Q: What does PBEsol+SOC give for Ru2CoNi2 (C2/m)?
A: The near-Fermi-level density of states (DOS, window half-width ≈ 0.4 eV) is 1.338 states/eV per atom, the highest spin magnetic moment among all atomic sites is 1.714 μB, the largest single-atom μ_orb (magnitude) is 0.084 μB and the Ru2Co3–Ru2Ni3 mixing energy (R-3m endmembers as reference) is 6.308 meV atom⁻¹.

Task: estimate the GGA-PBEsol result for Y4HfZrZn6 (No. 12).
Answer: near-Fermi-level density of states (DOS, window half-width ≈ 0.4 eV) 0.908 states/eV per atom, modulus of rigidity (Hill average) 36.10 GPa, aggregate Young's modulus Y (VRH) 94.17 GPa, maximum zone-centre vibrational frequency of the computational cell 187.3 1/cm, Y2ZrZn3–Y2HfZn3 mixing energy (P-3m1 endmembers as reference) -0.304 meV atom⁻¹ and ν_VRH 0.304